Computed values

A neutral vacant Ge site (site 2 of 2) in tetragonal SiGe5N8 (#82) (supercell of 28 atoms) was studied in r²SCAN, where its mean outward displacement of first-shell atoms from the defect site equals -0.004 Å and its greatest distance moved by any host atom equals 0.080 Å.

A neutral vacant Mg site in rutile MgF2 ((001)-oriented, in-plane biaxial strain of -1.6%, supercell size 24 atoms) was studied in PBE, where its mean outward displacement of first-shell atoms from the defect site equals 0.154 Å and its greatest distance moved by any host atom equals 0.192 Å.

A neutral Pb antisite on the Si site in tetragonal PbSiC2 (#115) (supercell of 32 atoms) was studied in PBE, where its mean outward displacement of first-shell atoms from the defect site equals 0.312 Å and its greatest distance moved by any host atom equals 0.313 Å.

A neutral Pb vacancy in Sn2PbSeTe2 (P3m1) (24-atom cell) was studied in PBEsol, where its mean outward displacement of first-shell atoms from the defect site equals 0.052 Å and its greatest distance moved by any host atom equals 0.218 Å.

A neutral Ta vacancy in TaW2N3 (P31c) (36-atom cell) was studied in PBE, where its mean outward displacement of first-shell atoms from the defect site equals 0.049 Å and its greatest distance moved by any host atom equals 0.122 Å.

Within PBE, a neutral vacant Sc site (site 2 of 2) in monoclinic Sc2TaNbO8 (#3) (supercell of 24 atoms) is found to have a mean outward displacement of first-shell atoms from the defect site of 0.146 Å and a greatest distance moved by any host atom of 0.279 Å.

A neutral vacant Si site (next to 2 Pd and 4 Pt) in monoclinic PtPdGeSi (#6) (supercell of 32 atoms) was studied in LDA, where its mean outward displacement of first-shell atoms from the defect site equals 0.048 Å and its greatest distance moved by any host atom equals 0.157 Å.

Within LDA, a neutral vacant Sc site in hexagonal ScAlN2 (#187) (supercell of 48 atoms) is found to have a mean outward displacement of first-shell atoms from the defect site of 0.048 Å and a greatest distance moved by any host atom of 0.283 Å.

Within PBE, a neutral Te vacancy (next to 4 Cd) in Cd2ZnTe3 (P3m1) (24-atom cell) is found to have a mean outward displacement of first-shell atoms from the defect site of -0.097 Å and a greatest distance moved by any host atom of 1.248 Å.

Within LDA, a neutral Ge-on-Pb antisite in PbGeO4 (Pmn21) (24-atom cell) is found to have a mean outward displacement of first-shell atoms from the defect site of -0.194 Å and a greatest distance moved by any host atom of 0.348 Å.

Within r²SCAN, a neutral Hf-on-Zr antisite in HfZrO4 (Pc) (24-atom cell) is found to have a mean outward displacement of first-shell atoms from the defect site of -0.017 Å and a greatest distance moved by any host atom of 0.025 Å.

A neutral Si antisite on the C site in cubic SnSi3C4 (#215) (supercell of 32 atoms) was studied in PBEsol, where its mean outward displacement of first-shell atoms from the defect site equals 0.255 Å and its greatest distance moved by any host atom equals 0.269 Å.

A neutral vacant O site (site 1 of 8) in triclinic Hf3ZrO8 (#1) (supercell of 36 atoms) was studied in PBEsol, where its mean outward displacement of first-shell atoms from the defect site equals -0.008 Å and its greatest distance moved by any host atom equals 0.067 Å.

A neutral Sn vacancy in cubic BaSnO3 (Pm-3m) (40-atom cell) was studied in PBE, where its mean outward displacement of first-shell atoms from the defect site equals 0.112 Å and its greatest distance moved by any host atom equals 0.131 Å.

A neutral O vacancy (site 1 of 4) in HfTi2GeO8 (Cmm2) (24-atom cell) was studied in PBEsol, where its mean outward displacement of first-shell atoms from the defect site equals 0.087 Å and its greatest distance moved by any host atom equals 0.352 Å.

Within rev-vdW-DF2, a neutral vacant Bi site in rhombohedral GeBiSbSe4 (#160) (supercell of 28 atoms) is found to have a mean outward displacement of first-shell atoms from the defect site of -0.004 Å and a greatest distance moved by any host atom of 0.176 Å.